Compound & Space group & Theory & ΔHf [eV atom⁻¹] & observed \\
\hline
ordered Ba0.5Sr1.5CuO2Se & I4mm & r²SCAN & -2.06 & - \\
N3 Ru5 W1 & P3m1 & r²SCAN & 0.38 & - \\
Ag2ZnGa2 & P-3m1 & MACE-MPA-0 (machine-learned potential) & 0.01 & - \\
C1 Ge1 Si1 & P-3m1 & PET-OMat-S (machine-learned potential) & 0.48 & - \\
Ba3PbTa2O9 & P-3m1 & r²SCAN & -2.97 & - \\
Au3NbSeTe3 & R3m & LDA & -0.25 & - \\
chalcopyrite ZnGeP2 & I-42d & PBEsol & -0.21 & formation enthalpy -96.7 kJ/mol, or -0.251 eV/atom \\
BaPtAs2 & Cmcm & PBEsol & -0.89 & - \\
Ag1 Bi1 Sn1 & F-43m & LDA & 0.03 & - \\
Al1 Ga3 N3 Sb1 & P3m1 & PET-OMat-S (machine-learned potential) & -0.29 & - \\
dicalcium aluminate & Ima2 & SevenNet-l3i5 (machine-learned potential) & -3.03 & Ca2Al2O5 (phase not stated): formation enthalpy -704 kcal/mol, or -3.39 eV/atom (298 K) \\
Al2 Ga2 N1 P3 & R3m & mBEEF & -0.53 & - \\